Simulation summary

We ran GGA-PBEsol on the (1 5 0) FeSi2Y surface in Cmcm, No. 63 (treated as non-magnetic) and found that its surface energy is 1.66 J/m².
We ran r2SCAN+rVV10 on Au2Ni2Se5 in R-3m, No. 166 and found that its net spin moment is 0.00 μB/atom.
We ran r²SCAN on Gd3In5O12 in Ia-3d, No. 230 and found that its energy of the lowest non-altermagnetic order relative to the lowest altermagnetic order is 0.0 meV per magnetic atom.
We ran HSE on CrMn3NaSe5 in Ama2, No. 40 and found that its theoretical smallest direct band-gap energy E_g,dir is 1.34 eV.
When As4BiCd4Na in P2/m, No. 10 is calculated with r2SCAN+rVV10, the rigidity modulus is 26 GPa and the Young modulus is 67 GPa.
We ran GGA-PBEsol on Fe3RuAl8 in P42/mnm and found that its bulk modulus B_0 is 163 GPa.
We ran r²SCAN on tetragonal Heusler Mn2RhSn and found that its formation energy from the elements is -0.35 eV per atom.
We ran r²SCAN on ScW in R-3m, No. 166 and found that its theoretical electronic band gap is 0.00 eV.